{"compound": "(010)-oriented Ir2Rh3 surface", "space_group": "P21/m", "system": "5.7 Å thick film", "method": "HISS+SOC", "calculated band gap [eV]": 0.00}